Simulation summary

We ran r2SCAN meta-GGA on orthorhombic Ti$_{2}$Pd$_{3}$NiGe$_{3}$ in Amm2, #38 and found that its maximum first-shell Ge–neighbour separation r$_{max}$ is 2.835 angstrom.
We ran rVV10 on rhombohedral UO$_{2}$H$_{2}$ in R$\bar{3}$m, #166 (remark: doubtful) and found that its hole effective mass (harmonic mean over directions) is 0.818 m0.
We ran DFT (PBEsol) on hexagonal Nb$_{2}$RuTi$_{3}$ in P6$_{3}$/mmc, #194 and found that its D$_{calc}$ is 7.322 g/cm³, its nearest-neighbor distance averaged over all atoms is 2.634 angstrom, its unit-cell edge length a is 5.374 angstrom, its unit-cell edge length c is 7.807 angstrom and its ⟨d$_{NN}$⟩ (Ti site, 12-fold coordination) is 2.813 angstrom.
When tetragonal LaMnGe in P4/nmm, #129 (+2% [001] uniaxial strain, lateral dimensions fixed) is calculated with BEEF-vdW, the net magnetic moment μ is 0.63 μB per atom.
We ran DFT (PBEsol) on tetragonal Ta$_{2}$Mo$_{3}$ in I4/mmm, #139 and found that its mean density of states in a window of roughly ±0.2 eV centred on E$_{F}$ is 0.510 states/eV per atom, its G$_{Hill}$ is 105.7 GPa, its E$_{Hill}$ is 278.5 GPa, its elastic stiffness c11 is 448.9 GPa, its elastic stiffness c12 is 152.5 GPa and its elastic stiffness c13 is 161.6 GPa.
When tetragonal CeSi$_{2}$ (cerium disilicide) in I4$_{1}$/amd, #141 is calculated with HSE06 hybrid DFT, the mean density of states in a window of roughly ±0.2 eV centred on E$_{F}$ is 0.930 states/eV per atom.
We ran r2SCAN meta-GGA on cubic FeIr$_{3}$ in Pm$\bar{3}$m, #221 (under biaxial strain of +0.75% in the (111) plane) and found that its net magnetic moment μ is 0.00 μB per atom.
When TiSi2O6 in C2 is calculated with DFT (PBEsol), the hole effective mass (harmonic mean over directions) is 2.732 m0.
We ran LAK on rhombohedral CsKInBi in R3m, #160 (under an applied pressure of 1 GPa) and found that its hole effective mass (harmonic mean over directions) is 0.573 m0.
We ran DFT (PBEsol) on orthorhombic Cr$_{2}$TaMoC$_{4}$ in Pmm2, #25 (Pmm2 configuration, 67% heteroatomic pairs) and found that its calculated bandgap is 0.00 eV.
We ran DFT-LDA on CS2 in P42/mnm (at 2 GPa) and found that its calculated lowest direct band-gap energy E$_{dir}$ is 1.911 eV.
When rhombohedral BaCaBiBr in R$\bar{3}$m, #166 (-1.5% [1$\bar{1}$00] uniaxial strain) is calculated with r2SCAN meta-GGA, the strain averaged over the two transverse directions is 0.541 %.
When rhombohedral GeSb$_{6}$S$_{10}$ in R$\bar{3}$m, #166 (under an applied pressure of 1 GPa) is calculated with r2SCAN+rVV10, the unit-cell edge length a is 3.860 angstrom, the unit-cell edge length c is 91.51 angstrom, the D$_{calc}$ is 4.741 g/cm³, the nearest-neighbor distance averaged over all atoms is 2.683 angstrom, the shortest Ge–X distance (X in the first shell) is 2.692 angstrom and the maximum first-shell Ge–neighbour separation r$_{max}$ is 2.692 angstrom.
We ran DFT (PBEsol) on cubic TiMnFePt in F$\bar{4}$3m, #216 (under biaxial strain of +1.5% in the (001) plane) and found that its mean density of states in a window of roughly ±0.2 eV centred on E$_{F}$ is 0.452 states/eV per atom, its average Fermi velocity is 3.055 10⁵ m/s, its spin polarization near E$_{F}$ is 42.79 %, its highest spin moment of any atom is 3.295 Bohr magnetons, its magnetocrystalline anisotropy per atom (positive favours an easy axis over an easy plane) is -0.056 meV per atom and its magnetocrystalline anisotropy energy per unit volume (positive values favor an easy axis) is -0.663 MJ/m³.
We ran GAM on rhombohedral In$_{3}$Al$_{4}$AsBi$_{6}$ in R3m, #160 (+0.8% [0001] uniaxial strain) and found that its volume per atom is 37.1 Å3/atom.
When cubic Y$_{2}$Pt$_{6}$B in Fm$\bar{3}$m, #225 is calculated with DFT (PBEsol), the lowest ω$_{opt}$(Γ) (< 0 if imaginary) is 76.19 1/cm.